Computed values

| crystal | space group | system | theory | remark | result |
|---|---|---|---|---|---|
| ZnGaInO4 | No. 10 | O–Sn defect pair (O_i–Sn_Ga), Ga and Zn ordered in rows, charge -1, atom: Sn with 6 O at 1.93 to 2.17 Å, part of the defect | r2SCAN meta-GGA | - | ground-state q_Bader(Sn) 2.50 e |
| aqueous conversion of [TeO2(HO2)(OH)3]²⁻ (octahedral, singlet, ligand bound by 1 O, protonated at O) to [TeO3(HO2)(OH)]²⁻ (trigonal bipyramidal, singlet, ligand bound by 1 O, protonated at O) | - | balanced by liquid water; ligand, in any protonation state: peroxide | ωB97M-V/SMD//B3LYP-D4 with no outer waters | not checked against measurements | ΔG°(25 °C) 10.7 kJ mol⁻¹ |
| gaseous Sb(NMe2)2 | - | name: bis(dimethylamido)antimony | r²SCAN-D4//ωB97X-D3(BJ) | not checked against measurements | vertical ionisation energy (VIE) 6.24 eV; adiabatic ionization energy 5.95 eV; vertical electron affinity (VEA) 0.51 eV; adiabatic electron affinity 0.99 eV; vertical detachment energy of the anion 1.25 eV |
| CH3CCHCC adsorbed on the Mo(321) surface | - | - | rev-vdW-DF2 | this method missed its lab check | E_form using CH4 gas and H2 gas as references 3.40 eV |
| amorphous Ta2O5 with 4.7×10¹⁴ OH/cm² | - | reaction O-H* + Mo(C6H6)2 → O-Mo(C6H6)(C6H6·H)*, simulation cell cross-section 1.27 nm² | optB88-vdW//r²SCAN+rVV10 | not checked against measurements; a structure isn't fully relaxed; one patch of a glass that a learned potential made; the slab has a lower form | reaction energy with the products still adsorbed, referenced to the separated reactants -1.36 eV |
| ML-MoS2 with a substitutional Cl density of 8.6 nm⁻² on S sites | - | reaction S(surface) + 1/2 Cl2(g) → Cl(surface) + 1/2 S2(g), 1.40 nm^2 surface supercell | rev-vdW-DF2//r²SCAN+rVV10 | not checked against measurements; a rebuilt layer, which a real surface needn't reach | coverage-averaged reaction energy, 0 → this coverage 1.21 eV |
| a-HfO2 surface, OH coverage 6.7 nm⁻² | - | reaction O-H* + Ta(NMe2)5 → O-Ta(NMe2)4* + HNMe2 (first ligand exchange), periodic surface cell, 1.19 nm² | r²SCAN+rVV10 | this method missed its lab check on barriers; a barrierless path may exist; a more strongly bound state lies off this path; one patch of a glass that a learned potential made | Ea (relative to the adsorbed state) 0.15 eV |
| a-InGaZnO (In:Ga:Zn = 1:3:6) | - | 42 Zn atoms, pristine, quenched model 3 | r2SCAN meta-GGA | not checked against measurements; a learned potential made the glass | mean initial-state 1s binding energy of the 36 Zn atoms bound to 4 O minus that of all Zn atoms -0.02 eV; mean initial-state 1s binding energy of the 4 Zn atoms bound to 5 O minus that of all Zn atoms 0.07 eV |
| TiSi2 | No. 63 | Si interstitial | r²SCAN + defect scattering theory | not checked against measurements; may not be converged with the cell's size; another form has nearly the same energy | average residual resistivity per at.% over crystal directions, dilute limit 33.0 μΩ cm per at.%; specific residual resistivity along the a axis (dilute limit) 20.4 μΩ cm per at.%; b-axis residual resistivity per atomic percent in the dilute limit 58.9 μΩ cm per at.%; out-of-plane (c-axis) residual resistivity per at.%, dilute limit 19.7 μΩ cm per at.% |
| dissociative electron attachment to gas-phase MoF5(SH) forming SH⁻ and MoF5 | - | - | PBE0-D3(BJ)//ωB97X-D3(BJ) | not checked against measurements | thermochemical onset at 0 K -0.93 eV |
| CH3CHC(O)CHCHCHCH adsorbed on the Ir(111) surface | - | - | rev-vdW-DF2 | - | total net Bader charge summed over the adsorbate atoms -0.68 e; adsorption-induced work function shift Δφ for a surface area of 1.03 nm² per adsorbate -0.99 eV; highest harmonic vibrational frequency of the adsorbate 3006 cm^-1 |
| CH2CH + O → CH2C + OH reaction with all species adsorbed on Pt(111) | - | - | RPBE//rev-vdW-DF2 | - | Ea relative to separately adsorbed reactants 1.38 eV |